{"compound": "Hg2SCN", "space_group": "C2/m", "method": "optB88-vdW", "theoretical min. direct gap [eV]": 1.03}
{"compound": "Br3 N1 Sn3", "space_group": "P-6", "method": "HSE", "theoretical min. direct gap [eV]": 3.17}